Computed values

HSEsol run on Pd3Cu2In2 (R-3m, No. 166) finished: calculated bandgap = 0.00 eV
HSE06 run on Ta2Mo3 (I4/mmm, No. 139) (remark: without LO-TO splitting) finished: highest Γ-point phonon frequency = 271 cm⁻¹
PBEsol run on Sn3Ge12Si (R3m), +1.6% biaxial strain in the (0001) plane (remark: doubtful) finished: elastic strain energy = 5.360 meV atom⁻¹
HSE06 run on ordered MnP0.25As0.75 (Pm, No. 6), uniaxial strain ∥ [001]: +3.6%, transverse dimensions constant finished: net magnetization = 1.55 μB per atom
SevenNet-0 (machine-learned potential) run on Hg2GePbP4 (I-4, No. 82) finished: E_f = 0.15 eV atom⁻¹
r²SCAN run on Cu2CdSiTe4 (Aem2, No. 39) finished: median of the optical transition energies = 3.425 eV, relative energy E_rel (reference: I-42m ordering) = 23.69 meV atom⁻¹
PET-OMat-S (machine-learned potential) run on SrPtBr6 (R-3, No. 148), in the unit cell of SrNiBr6 finished: elastic stiffness c44 = 10.93 GPa, Poisson's ratio from the Hill-averaged bulk and shear moduli = 0.371, longitudinal wave speed c_L in a polycrystal = 2.747 km s⁻¹, v_t (polycrystal) = 1.243 km s⁻¹, Debye temperature Θ_D from the average sound velocity = 134.2 K
PBEsol run on Cs2TlBr3 (Immm, No. 71) finished: Debye temperature Θ_D from the average sound velocity = 109.9 K
PBEsol run on CaCoSb2 (P4/nmm, No. 129), external pressure of 6 GPa finished: (V − V_0)/V_0 = -8.613 %
r²SCAN run on MnCo4Ni (P2/m, No. 10) finished: net magnetization = 1.93 μB per atom
HSE06+D3(BJ) run on C2N2Se (Cmce, No. 64), external pressure of 4 GPa finished: calculated bandgap = 4.32 eV
r²SCAN run on LaMnAl6 (P4/mmm) finished: net magnetization = 0.37 μB per atom
PBEsol run on CuGa2Te4 (Aem2) finished: DOS near E_F (about ±0.4 eV) = 0.423 states/eV per atom, relative energy E_rel (reference: I-42m ordering) = 2.937 meV atom⁻¹
r²SCAN run on AgLaPt2Al2 (P-3m1, No. 164) finished: DOS near E_F (about ±0.2 eV) = 0.502 states/eV per atom
HISS run on C8H6N2O2S4 (P-1, No. 2) finished: conduction-band effective mass = 1.10 mₑ
PBEsol run on ordered Ta0.5Nb0.5Au4Ag (P4/mmm, No. 123), under uniaxial strain of +0.75% in the [001] direction finished: atomic volume = 16.9 Å3/atom